DFT results

When Pd₄RuTi₅ in P4/mmm is calculated with DFT-r2SCAN, the ρ × λ (worst axis) is 44.3 ×10⁻¹⁶ Ω m² and the spin polarization of the current is 4 %.

When Ba3TeO6 in R-3 is calculated with DFT-r2SCAN, the ΔE_f is -2.41 eV/atom.